TaMoReSe6 (Cm), sheet, 1 layer
functional: r²SCAN+D3(BJ)
ionization potential (IP): 5.30 eV

PdY2Ge (010) surface (Amm2), film thickness 3.9 Å
functional: GGA-PBEsol
ionization potential (IP): 2.31 eV